DFT (PBEsol) gives triclinic TiGeSi2N4O2 [P1, #1] (under uniaxial strain of +1.2% in the [010] direction) an E(ε) − E(0) of 0.918 meV per atom and an axial stress under uniaxial loading (tensile positive) of 1.890 GPa.

PBE+D3(BJ) gives SnPtS4 [P2/m] a volume per atom of 20.1 Å³ per atom.